| Compound | Symmetry | Case | Functional | Remark | Result |
|---|---|---|---|---|---|
| BiAs3S6 | P21/m | Sb_S (site 1 of 6), 1 of 24 replaced | r2SCAN+rVV10 | doubtful: it includes the strain energy of another functional's geometry | ΔE_sub 0.88 eV |
| Zn5Cd3Te8 | P1 | - | SOGGA | - | calculated energy band gap 0.97 eV |
| Mg7Al | I4/mmm | Mg_i^0, supercell size: 40 atoms | OFR2 | - | density of states within about 0.4 eV of the Fermi energy 0.415 states/eV per atom |
| RbCo3O6 | - | film, in (010) orientation,, slab thickness of about 13 Å, indexed in the ordered cell, Co atoms nearest the surface replaced with Rh | r2SCAN | - | highest spin magnetic moment among all atomic sites 0.553 Bohr magnetons |
| LaNiGe3 | I4mm | Si_Ge (5-fold site), 1 of 15 replaced | PBEsol | - | ΔE_sub -0.06 eV |
| LuB2C | Pbam | C_B^0 (next to 2 B and 1 C), relative to the pure elements, supercell of 32 atoms | PET-OMat-S (machine-learned potential) | - | defect formation energy 1.21 eV |
| Mg6Pd5Sn | C2/m | N_i^0, supercell size: 24 atoms | OFR2 | - | density of states within about 0.4 eV of the Fermi energy 0.320 states/eV per atom |
| RuPtAl2 | P4/mmm | - | r2SCAN-L | - | density of states within about 0.4 eV of the Fermi energy 0.198 states/eV per atom |
| LaRh2(10-10) | P63/mmc | t_film = 9.3 Å | rev-vdW-DF2 | - | density of states within about 0.2 eV of the Fermi energy 0.953 states/eV per atom |
| W7Mo | Im-3m | neutral W-on-Mo antisite, 32-atom cell | r2SCAN | - | average displacement of first-nearest-neighbor atoms away from the defect site 0.002 angstrom; largest host-atom relaxation distance 0.002 angstrom |
| TaNbNi2Al4 | Cm | (010) surface, 9.4 Å film | rev-vdW-DF2 | - | WF 4.45 eV |
| Ag2TeS(100) | Cmc21 | t_film = 4.4 Å | HSE06 | - | calculated direct band gap 2.163 eV |